Computed values

optB88-vdW gives Ca4Zn in I4/m, no. 87 an electronic DOS in a window of about ±0.2 eV centered on the Fermi energy of 0.976 states/eV per atom.

rev-vdW-DF2 gives La2Ir2Cu in Immm, no. 71 an electronic DOS in a window of about ±0.2 eV centered on the Fermi energy of 0.625 states/eV per atom.